First-principles data

optB86b-vdW gives CaCu2O3 [Pmmn] (+1% biaxial strain in the (001) plane) a DOS within ~0.4 eV of EF of 0.292 states/eV per atom.

DFT (PBEsol) predicts that WMoC [Pca21] (+0.8% uniaxial strain along [001]) has a DOS within ~0.4 eV of EF of 0.517 states/eV per atom, an E_strained − E_unstrained of 0.868 meV/atom and a uniaxial tensile stress (negative in compression) of 3.261 GPa.